Computed values

## Hf0.5Zr0.5O2:Ho (6.25 cat%) in the monoclinic P21/c phase with compensating V_O on 1.56% of sites, fully relaxed, single Hf15Zr15Ho2O63 SQS
GGA-PBEsol results
remark: not checked against measurements
direction-averaged optical permittivity: 5.03

## a Ga dangling bond (backed by three N) near the interface of SiO2 on the polar faces of Al0.25Ga0.75N, 0.6 Å into the Al0.25Ga0.75N from interface 1, the metal face, (0001), of Al0.25Ga0.75N against SiO2, total charge +1, reaction: Ga-H + H on an anion → bare Ga + H2
HISS results
remark: one path at one site in one model; the reactants have a lower arrangement; not checked against measurements
E_a (forward): 0.45 eV
reaction energy, ΔE: 0.21 eV